Within r2SCAN+rVV10, a free-standing (011) slab of polar orthorhombic (Pca21) HfO2 with 8 cation layers (1 adsorbed H2O per face in a 37 Å² cell, negative face given 1 H⁺ taken from the positive face, polar direction c) (remark: not checked against measurements) is found to have a bulk-referenced out-of-plane strain between cation planes 7 and 8 (labeled from the face with positive bound polarization charge) of -7.7 %.
a free-standing (111) film of 8 cation layers cut from polar orthorhombic (Pca21) ZrO2 (polar axis c, with 4 × (O replaced by 2 F) on each face per 46 Å² cell) was studied in r2SCAN+rVV10 (remark: not checked against measurements), where its bulk-referenced out-of-plane strain between cation planes 7 and 8 (labeled from the face with positive bound polarization charge) equals 9.6 %.
Within r2SCAN+rVV10, a freestanding (110)-oriented monoclinic Hf0.5Zr0.5O2 (P21/c) thin film with a thickness of 16 cation layers (clean surfaces, Hf and Zr occupying alternate lattice planes) (remark: this method missed its lab check) is found to have an interlayer relaxation between cation layers 7 and 8 relative to the bulk (numbered from the surface with the higher vacuum level) of -0.2 %, an interlayer relaxation between cation layers 8 and 9 relative to the bulk (numbered from the surface with the higher vacuum level) of 0.1 %, an interlayer relaxation between cation layers 9 and 10 relative to the bulk (numbered from the surface with the higher vacuum level) of -0.2 %, an interlayer relaxation between cation layers 10 and 11 relative to the bulk (numbered from the surface with the higher vacuum level) of 0.3 %, an interlayer relaxation between cation layers 11 and 12 relative to the bulk (numbered from the surface with the higher vacuum level) of -0.9 % and an interlayer relaxation between cation layers 12 and 13 relative to the bulk (numbered from the surface with the higher vacuum level) of 1.5 %.